Computed values

ωB97M-V//ωB97X-D3(BJ) predicts that gaseous MoCpH (name: (cyclopentadienyl)hydridomolybdenum) (remark: the singlet is spin-contaminated, so the true gap is probably about twice this; a ground state's spin is unsure) has a singlet–triplet splitting ΔEST (singlet minus triplet, no ZPE) of 0.23 eV.
ωB97M-V//ωB97X-D3(BJ) predicts that gaseous Bi(OH) (name: hydroxobismuth) (remark: the singlet is spin-contaminated, so the true gap is probably about twice this) has a singlet–triplet splitting ΔEST (singlet minus triplet, no ZPE) of 0.23 eV.
ωB97M-V//ωB97X-D3(BJ) gives gaseous VO(OMe) (name: methoxooxovanadium) (remark: the singlet is spin-contaminated, so the true gap is probably about twice this) a singlet–triplet splitting ΔEST (singlet minus triplet, no ZPE) of 0.41 eV.
ωB97M-V//ωB97X-D3(BJ) gives gaseous W(CO)2(NH3) (name: amminedicarbonyltungsten) a singlet–triplet splitting ΔEST (singlet minus triplet, no ZPE) of 0.29 eV.